Computed values

triclinic InAl₂Ga₃N₆ (space group P1) by GGA-PBEsol => theoretical Vickers hardness (H_v, empirical model) 14.95 GPa, longitudinal wave speed c_L in a polycrystal 7.572 km/s, aggregate shear-wave velocity V_S 4.247 km/s, θ_D from the mean sound velocity 620.8 K
monoclinic InGaAl₄N₄P₂ (space group Cm) by GGA-PBEsol => theoretical Vickers hardness (H_v, empirical model) 8.527 GPa, longitudinal wave speed c_L in a polycrystal 7.177 km/s, aggregate shear-wave velocity V_S 3.780 km/s, θ_D from the mean sound velocity 517.5 K
AlInGa4P4Sb2 (space group C2) by GGA-PBEsol => theoretical Vickers hardness (H_v, empirical model) 5.702 GPa, longitudinal wave speed c_L in a polycrystal 5.067 km/s, aggregate shear-wave velocity V_S 2.858 km/s, θ_D from the mean sound velocity 330.0 K
cubic GaSb by GGA-PBEsol => theoretical Vickers hardness (H_v, empirical model) 4.681 GPa, longitudinal wave speed c_L in a polycrystal 4.091 km/s, aggregate shear-wave velocity V_S 2.359 km/s, θ_D from the mean sound velocity 255.2 K; vs experiment: Knoop hardness = 448 kgf/mm² (single crystal), longitudinal speed of sound = 4.26 km/s (298 K), transverse speed of sound = 2.52 km/s, Debye temperature = 266 K (zincblende, 300 K)
tetragonal Ga₄As₂PSb (space group I4̄) by GGA-PBEsol => theoretical Vickers hardness (H_v, empirical model) 6.262 GPa, longitudinal wave speed c_L in a polycrystal 4.866 km/s, aggregate shear-wave velocity V_S 2.831 km/s, θ_D from the mean sound velocity 327.3 K
triclinic AlIn₃P₂AsSb (space group P1) by GGA-PBEsol => theoretical Vickers hardness (H_v, empirical model) 4.516 GPa, longitudinal wave speed c_L in a polycrystal 4.533 km/s, aggregate shear-wave velocity V_S 2.471 km/s, θ_D from the mean sound velocity 274.5 K
In2Al3GaAs4P2 (space group Cm) by GGA-PBEsol => theoretical Vickers hardness (H_v, empirical model) 5.493 GPa, longitudinal wave speed c_L in a polycrystal 5.207 km/s, aggregate shear-wave velocity V_S 2.894 km/s, θ_D from the mean sound velocity 334.4 K
GaBP2 (space group Cm) by DFT-LDA => theoretical Vickers hardness (H_v, empirical model) 12.35 GPa, longitudinal wave speed c_L in a polycrystal 7.732 km/s, aggregate shear-wave velocity V_S 4.606 km/s, θ_D from the mean sound velocity 610.8 K
monoclinic Al₄SiGe₃P₄ (space group Cm) by HSE => theoretical Vickers hardness (H_v, empirical model) 7.935 GPa, longitudinal wave speed c_L in a polycrystal 7.055 km/s, aggregate shear-wave velocity V_S 4.104 km/s, θ_D from the mean sound velocity 489.9 K
monoclinic Ga₂Al₂PSb₂As (space group C2) by GGA-PBEsol => theoretical Vickers hardness (H_v, empirical model) 5.513 GPa, longitudinal wave speed c_L in a polycrystal 4.988 km/s, aggregate shear-wave velocity V_S 2.839 km/s, θ_D from the mean sound velocity 321.9 K
B4As3P (space group P-43m) by AM05 => theoretical Vickers hardness (H_v, empirical model) 20.57 GPa, longitudinal wave speed c_L in a polycrystal 8.316 km/s, aggregate shear-wave velocity V_S 5.354 km/s, θ_D from the mean sound velocity 743.2 K
cubic GaB₃N₄ (space group P4̄3m) by GGA-PBEsol => theoretical Vickers hardness (H_v, empirical model) 36.22 GPa, longitudinal wave speed c_L in a polycrystal 11.75 km/s, aggregate shear-wave velocity V_S 7.216 km/s, θ_D from the mean sound velocity 1232 K
monoclinic Al₂B₄AsP₃Sb₂ (space group Cm) by GGA-PBEsol => theoretical Vickers hardness (H_v, empirical model) 11.06 GPa, longitudinal wave speed c_L in a polycrystal 6.977 km/s, aggregate shear-wave velocity V_S 4.199 km/s, θ_D from the mean sound velocity 538.3 K
In2Al4As3PSb2 (space group C2) by GGA-PBEsol => theoretical Vickers hardness (H_v, empirical model) 4.665 GPa, longitudinal wave speed c_L in a polycrystal 4.809 km/s, aggregate shear-wave velocity V_S 2.632 km/s, θ_D from the mean sound velocity 295.1 K
monoclinic Sn₂SiGe₄C (space group Cm) by GGA-PBEsol => theoretical Vickers hardness (H_v, empirical model) 5.522 GPa, longitudinal wave speed c_L in a polycrystal 4.737 km/s, aggregate shear-wave velocity V_S 2.592 km/s, θ_D from the mean sound velocity 308.7 K
Al4N3P (space group P-43m) by GGA-PBEsol => theoretical Vickers hardness (H_v, empirical model) 12.42 GPa, longitudinal wave speed c_L in a polycrystal 9.444 km/s, aggregate shear-wave velocity V_S 5.257 km/s, θ_D from the mean sound velocity 748.6 K